First-principles data

- Al1 Fe1 Ge1 in P4/nmm: AM05 electronic density of states near the Fermi level (within about 0.2 eV) 0.610 states/eV per atom
- B20 NiSi in P213: DFT-LDA electronic density of states near the Fermi level (within about 0.2 eV) 0.337 states/eV per atom
- As1 Ga1 Pt5 in P4/mmm: DFT (PBEsol) electronic density of states near the Fermi level (within about 0.2 eV) 0.162 states/eV per atom, G_Hill 70.12 GPa, VRH Young's modulus 190.7 GPa, stiffness matrix element C11 294.9 GPa, stiffness matrix element C12 203.7 GPa, stiffness matrix element C13 190.8 GPa
- WCo4Pd4 in Cm: r2SCAN meta-GGA electronic density of states near the Fermi level (within about 0.2 eV) 0.629 states/eV per atom, spin polarisation near the Fermi level -56.11 %, max. atomic spin moment m_s 1.942 μ_B
- Pd3Cu3Au2 in Cmmm: DFT (PBEsol) electronic density of states near the Fermi level (within about 0.2 eV) 0.463 states/eV per atom
- TiMn4Mo in F-43m: AM05 (remark: doubtful: the average over energy may be far from the value at the Fermi level itself, and can even change the other way) electronic density of states near the Fermi level (within about 0.2 eV) 1.602 states/eV per atom
- C1 N1 Nb1 Ta1 in R-3m, +2.4% axial strain in the [0001] direction: r2SCAN meta-GGA electronic density of states near the Fermi level (within about 0.2 eV) 0.263 states/eV per atom, E(ε) − E(0) 7.828 meV per atom, uniaxial stress (tension positive) 9.681 GPa
- Al3 Cu4 in I4/mmm, -1% axial strain in the [001] direction: AM05 electronic density of states near the Fermi level (within about 0.2 eV) 0.192 states/eV per atom
- TaZr4W5 in P4/mmm: HSE06 hybrid DFT electronic density of states near the Fermi level (within about 0.2 eV) 1.141 states/eV per atom, G_Hill 42.83 GPa, VRH Young's modulus 119.1 GPa, stiffness matrix element C11 230.8 GPa, stiffness matrix element C12 171.8 GPa, stiffness matrix element C13 151.9 GPa
- Pt4 Ti5 W1 in P4/mmm: DFT-LDA electronic density of states near the Fermi level (within about 0.2 eV) 1.080 states/eV per atom
- Al2 C1 N2 W5 in R-3m: rMS-RPBEl electronic density of states near the Fermi level (within about 0.2 eV) 0.620 states/eV per atom
- Co1 Ir1 Zr1 in Imma, biaxially strained by -0.5% in the (010) plane: r2SCAN meta-GGA electronic density of states near the Fermi level (within about 0.2 eV) 1.083 states/eV per atom, E(ε) − E(0) 1.106 meV per atom, mean in-plane stress σ_∥ (positive = tensile) -2.252 GPa
- Ti2 V6 Zr1 in C2/m: BLYP electronic density of states near the Fermi level (within about 0.2 eV) 1.583 states/eV per atom
- SrNi2P2 in I4/mmm, -1.2% biaxial strain in the (110) plane: rSCAN electronic density of states near the Fermi level (within about 0.2 eV) 0.590 states/eV per atom
- Bi1 In1 Zr4 in Cmmm, biaxially strained by +3% in the (100) plane: HSE06 hybrid DFT electronic density of states near the Fermi level (within about 0.2 eV) 0.365 states/eV per atom
- BaAu in Pnma, +1.5% uniaxial strain along [010]: WC electronic density of states near the Fermi level (within about 0.2 eV) 0.636 states/eV per atom
- Re1 V1 in P21/m, strained +4.5% in shear between [010] and [100]: BLYP electronic density of states near the Fermi level (within about 0.2 eV) 0.647 states/eV per atom, average electron speed at the Fermi level 5.193 10⁵ m/s
- CuOF in C2/m: BEEF-vdW (remark: doubtful: the run may have ended in a false, metastable or unconverged electronic or spin state) electronic density of states near the Fermi level (within about 0.2 eV) 0.916 states/eV per atom, max. atomic spin moment m_s 0.000 μ_B
- Al1 N1 Zr3 in Cmcm, biaxially strained by +0.8% in the (010) plane: r2SCAN meta-GGA electronic density of states near the Fermi level (within about 0.2 eV) 0.517 states/eV per atom, E(ε) − E(0) 1.940 meV per atom, mean in-plane stress σ_∥ (positive = tensile) 2.266 GPa
- Cr3 V2 in I4/mmm, biaxially strained by -2% in the (001) plane: LAK electronic density of states near the Fermi level (within about 0.2 eV) 0.641 states/eV per atom
- TaPCl in Cm, +2% biaxial strain in the (001) plane, other dimensions held: rev-vdW-DF2 electronic density of states near the Fermi level (within about 0.2 eV) 0.364 states/eV per atom, E(ε) − E(0) 8.413 meV per atom, mean in-plane stress σ_∥ (positive = tensile) 3.609 GPa
- CaNbB4 in P6/mmm: DFT (PBEsol) electronic density of states near the Fermi level (within about 0.2 eV) 0.323 states/eV per atom, G_Hill 190.2 GPa, VRH Young's modulus 430.6 GPa, stiffness matrix element C11 510.8 GPa, stiffness matrix element C12 52.40 GPa, stiffness matrix element C13 70.32 GPa
- C4 Nb5 Zr1 in P3m1: SCAN electronic density of states near the Fermi level (within about 0.2 eV) 0.570 states/eV per atom
- WC in P4/nmm: BEEF-vdW electronic density of states near the Fermi level (within about 0.2 eV) 0.490 states/eV per atom, average electron speed at the Fermi level 7.014 10⁵ m/s
- Co1 Ni1 Si2 in P21, lattice fixed to that of CoPtSi2: WC electronic density of states near the Fermi level (within about 0.2 eV) 0.503 states/eV per atom
- Au6 Mg1 Ta1 in P4/mmm, biaxially strained by -2.4% in the (100) plane: DFT (PBEsol) electronic density of states near the Fermi level (within about 0.2 eV) 0.664 states/eV per atom, E(ε) − E(0) 3.486 meV per atom, mean in-plane stress σ_∥ (positive = tensile) -1.680 GPa
- L12 PdCu3 in Pm-3m, -3% uniaxial strain along [111]: HSE06 hybrid DFT electronic density of states near the Fermi level (within about 0.2 eV) 0.244 states/eV per atom, average electron speed at the Fermi level 10.05 10⁵ m/s, E(ε) − E(0) 6.563 meV per atom, uniaxial stress (tension positive) -5.603 GPa
- Ag3 Sr1 in Pmmn: DFT-LDA electronic density of states near the Fermi level (within about 0.2 eV) 0.348 states/eV per atom, relative total energy (R-3m phase taken as zero) -10.80 meV per atom
- Hf1 S1 Se3 Ti1 in Pm: TM electronic density of states near the Fermi level (within about 0.2 eV) 0.090 states/eV per atom
- Cu1 Ni6 W1 in P4/mmm: PBEsol+SOC electronic density of states near the Fermi level (within about 0.2 eV) 0.759 states/eV per atom
- Ag1 Au1 in I41/amd, initial space group I41/amd: HSE03 electronic density of states near the Fermi level (within about 0.2 eV) 0.244 states/eV per atom, average electron speed at the Fermi level 13.55 10⁵ m/s
- As2 Ni7 Si1 in I4/mmm: DFT (PBEsol) electronic density of states near the Fermi level (within about 0.2 eV) 0.410 states/eV per atom